DFT results

formula  space group  system  functional  remark  result
W  Im-3m  randomly placed Mo atoms on W sites, 6.0 per 100 lattice sites  r2SCAN on PBEsol geometries  -  approximate relative contribution of tungsten to the PDOS at E<sub>F</sub> 93 %; approximate relative contribution of molybdenum to the PDOS at E<sub>F</sub> 7 %
NiAl  Pm-3m  randomly placed Ag atoms on Al sites, 6.1 per 100 lattice sites, or 12% of the Al sites  r2SCAN on PBEsol geometries  -  approximate relative contribution of nickel to the PDOS at E<sub>F</sub> 90 %; approximate relative contribution of aluminum to the PDOS at E<sub>F</sub> 7 %; approximate relative contribution of silver to the PDOS at E<sub>F</sub> 3 %
a-Co<sub>35</sub>W<sub>65</sub>  -  melt-quenched, collinear ferromagnetic initialisation  GGA-PBEsol  not fully relaxed; a learned potential made the glass  rough relative contribution of cobalt to the PDOS at the Fermi level 48 %; rough relative contribution of tungsten to the PDOS at the Fermi level 52 %
Ir  Fm-3m  random distribution of S on the Ir sublattice, concentration of 5.8 per 100 host sites  r2SCAN on PBEsol geometries  not fully relaxed  approximate relative contribution of iridium to the PDOS at E<sub>F</sub> 99 %; approximate relative contribution of sulfur to the PDOS at E<sub>F</sub> 1 %